compound; space group; method; ΔHf [eV per atom]
CsAgRuBrCl5; P1; PET-OMat-S (machine-learned potential); -1.00